First-principles data

HSE06 predicts that neutral H$_\text{i}$ in F$_{6}$RaSr$_{2}$ [I4/mmm, tetragonal] (36-atom cell) has a theoretical largest energy gap near the Fermi level of 5.512 eV, a theoretical occupied-unoccupied gap of 5.512 eV, a M$_{tot}$ per cell of 1 Bohr magnetons and a largest local magnetic moment (spin contribution) of 0.856 Bohr magnetons.

HSEsol predicts that the (110) Hf$_{2}$Nb$_{2}$Zn surface [I4/mmm, tetragonal] (7.0 Å film) has a WF of 4.47 eV.

r2SCAN predicts that Ga$_{2}$SeTe$_{2}$ [Cm, monoclinic] has a Voigt–Reuss–Hill shear modulus of 17.90 GPa, an E$_{VRH}$ of 43.96 GPa, a Voigt-Reuss-Hill Poisson ratio ν$_{VRH}$ of 0.228, a longitudinal wave velocity of the polycrystalline aggregate of 3.123 km/s, an isotropic aggregate V$_{S}$ of 1.854 km/s and a Debye temperature from elastic constants of 196.3 K.

r2SCAN predicts that GaSeZr [P4/nmm, tetragonal] has an enthalpy of formation of -1.09 eV/atom.

HSE12s predicts that the (010) Au$_{4}$Ga$_{2}$Y$_{3}$ surface [C2/m, monoclinic] (9.0 Å film) has a theoretical electronic band gap of 0.00 eV.

HSE06 gives a (100) film of AuCuRb$_{2}$Te$_{2}$ (about 8 Å thick (on the ordered crystal's own axes), with Tl for the outermost Rb) a theoretical electronic band gap of 0.98 eV.

HSE06 predicts that MoSe$_{3}$TeV [P3m1, trigonal] has a largest local magnetic moment (spin contribution) of 1.314 Bohr magnetons.

RS-DDH+SOC gives neutral Hg$_\text{S}$ (site 3 of 3) in HgS$_{3}$SeZn$_{3}$ [R3m, rhombohedral] (32-atom cell) a theoretical largest energy gap near the Fermi level of 1.491 eV and a theoretical occupied-unoccupied gap of 0.498 eV.

PET-MAD-S 1.6 (machine-learned potential) gives C$_{8}$Si$_{7}$Sn [Pmm2, orthorhombic] a K$_{0}$ of 199 GPa.

r2SCAN+SOC gives AuInTe$_{2}$ [I$\bar{4}$2m, tetragonal] a hole effective mass (harmonic mean over directions) of 0.575 m_e.

r2SCAN+SOC predicts that a neutral Pd-on-W antisite in Mg2WPd9 [P4/mmm] (48-atom cell) has a density of electronic states g(E) within roughly 0.4 eV on either side of the Fermi level of 0.748 states/eV per atom.

r2SCAN+SOC predicts that the (100) surface of SrRhSn [P4/nmm] (11.2 Å film) has a WF of 3.09 eV.